Compound & Case & Method & Result \\
\hline
gaseous SnCl2(OiPr) & name: dichloro(isopropoxo)tin & ωB97X-D3(BJ) & highest Hirshfeld spin population on one Cl atom 0.14; Hirshfeld spin population on the isopropoxo ligand 0.17 \\
gaseous SnCl2(NEtMe) & name: dichloro(ethylmethylamido)tin & ωB97X-D3(BJ) & highest Hirshfeld spin population on one Cl atom 0.03; Hirshfeld spin population on the ethylmethylamido ligand 0.96 \\